Computed values

GaPt$_2$Zr$_2$P [I-42d] | HSE06 | calculated bandgap 1.5 eV
Y2Br4ICl [Cm] | MACE-MPA-0+D3(BJ) (machine-learned potential) (remark: without LO-TO splitting) | maximum zone-center phonon frequency (no LO-TO splitting) 245 cm^-1
Ga$_2$Ti$_6$C [P4/mmm], +1% axial strain in the [001] direction | LDA | calculated bandgap 0.0 eV
Pt$_2$VS$_6$ [C2/m], with the lattice vectors of SnPt$_2$S$_6$ | r²SCAN | DOS within ~0.2 eV of E$_F$ 0.476 states/eV per atom | spin polarization around the Fermi energy 68.56 % | largest local spin magnetic moment μ$_{spin}$ 1.333 μ_B
Rh$_7$V [Fm-3m] | vdW-DF-cx | E$_{form}$ -0.2 eV/atom
Zn$_4$HfY$_3$ [P4/mmm] | PBEsol | minimum optical phonon frequency ω$_{min}$ at the Γ point (imaginary modes negative) 53.48 cm^-1 | phonon-limited in-plane resistivity ρ$_{ab}$ at 300 K 77.40 μΩ-cm | phonon-limited resistivity along the c axis at 300 K 140.0 μΩ-cm | e-ph coupling constant 0.672 | conduction-electron mean free path at 300 K 1.863 nm
CuBaSi [P6$_3$/mmc] | HSE12s+SOC | DOS within ~0.2 eV of E$_F$ 0.562 states/eV per atom
Mo$_3$Ti$_3$Ge$_2$Si [P-62m] | r2SCAN-L | calculated bandgap 0.0 eV
PdWTiHf [P4mm] | PBEsol (remark: without LO-TO splitting) | maximum zone-center phonon frequency (no LO-TO splitting) 276 cm^-1
Ga2AsPSe6Te2 [P1] | HLE17 (remark: doubtful) | hole effective mass (harmonic mean over directions) 0.364 m_e
Hg$_5$MgSe$_4$Te$_2$ [P3m1] | SCAN0 | calculated bandgap 0.6 eV
ZnNi$_2$V [P4/mmm], with the lattice vectors of VRu$_2$Zn | SCAN | magnetic moment 0.7 μB per atom